{"compound": "Ra2PbTeO6", "space_group": "Fm-3m", "method": "DFT (PBEsol)", "remark": "without LO-TO splitting", "highest zone-center phonon frequency [cm-1]": 643}